Simulation summary

crystal & symmetry & system & theory & remark & surface energy [J/m2] \\
\hline
PbSbTeSeI & #62 & (301) surface & r²SCAN+rVV10 & - & 0.2 \\
Zn19S18 & #115 & (102) surface & r2SCAN meta-GGA & may be polar & 0.6 \\
In6Pd7IrMgLi9 & #3 & (101) surface & r²SCAN+rVV10 & - & 1.2 \\
Bi2Ga4Co5 & #12 & (001) surface & r2SCAN meta-GGA & - & 0.1 \\
Be3Cu2Pd & #164 & (10-10) surface & r2SCAN meta-GGA & - & 1.9 \\
MgZn2TeSe2 & Cmc21 & (310) surface & r²SCAN+rVV10 & - & 0.5 \\
Sn4CuNi16PTeSe & #107 & (001) surface & r2SCAN meta-GGA & - & 0.3 \\
AgBa6S5 & #164 & (01-13) surface & r²SCAN+rVV10 & - & 0.5 \\
Ta4Mg3O12F2 & #15 & (010) surface & r2SCAN meta-GGA & perhaps lowered by a distortion & 1.1 \\
BeZnSi2N4 & #7 & (11-1) surface & r2SCAN meta-GGA & may be polar & 2.4 \\
Ni2Lu2O7 & #227 & (211) surface, spin polarisation off & r2SCAN meta-GGA & - & 1.9 \\
Cs16Rb8La8H4OF42 & P1 & (010) surface & r2SCAN meta-GGA & - & 0.3 \\